Computed values

According to r2SCAN+rVV10, Sr₄Ti₃O₁₀ in the Ruddlesden-Popper structure with 2 substitutional Ba on the Sr sublattice per 2-formula-unit cell (lowest arrangement found, stress-free, space group Cm, the ideal Ruddlesden-Popper cell's axes a ≤ b) (remark: not checked against measurements; functionals disagree on whether it's polar; includes local shifts around the defects) has an average Ti polar off-centering along a of 0.012 angstrom, a mean polar off-centring of titanium along the b axis of 0.012 angstrom and a mean Ti polar displacement ⟨u_c⟩ of 0.004 angstrom. According to r2SCAN+rVV10, perovskite BaTiO₃ with 1 substitutional Ga_Ti and 1 interstitial H in 8 formula units (stress-free P1 cell, most stable ordering found, pseudocubic frame with a ≤ b ≤ c) (remark: not checked against measurements; includes local shifts around the defects) has an average Ti polar off-centering along a of 0.008 angstrom, a mean polar off-centring of titanium along the b axis of 0.108 angstrom and a mean Ti polar displacement ⟨u_c⟩ of 0.136 angstrom. According to PBEsol, CaTiO₃ in the perovskite structure with 6 Nd and 6 Al substituting for Ca and Ti, respectively, per 8 f.u. (single SQS, zero stress, space group Pm, pseudocubic axes a ≤ b ≤ c) (remark: not checked against measurements; includes local shifts around the defects) has an average Ti polar off-centering along a of 0.000 angstrom, a mean polar off-centring of titanium along the b axis of 0.047 angstrom, a mean Ti polar displacement ⟨u_c⟩ of 0.054 angstrom and an ionic polarization P_ion (nominal charges) of 0.8 μC/cm². According to LDA, TiO₂ (anatase, 16 f.u.) with Dy on 1 of the Ti sites and F on 1 of the O sites (stress-free P1 structure, lowest-energy arrangement identified, parent anatase axes, a ≤ b) (remark: not checked against measurements; functionals give different space groups; includes local shifts around the defects) has an average Ti polar off-centering along a of 0.004 angstrom, a mean polar off-centring of titanium along the b axis of 0.002 angstrom and a mean Ti polar displacement ⟨u_c⟩ of 0.023 angstrom.